orthorhombic Hg6ZnCd5Se4Te8 (No. 42) was studied in DFT-PBEsol, where its alloy formation enthalpy from the Pmm2 parent compounds Hg3Zn3Se2Te4 and Hg3Cd3Se2Te4 equals 0.212 meV per atom.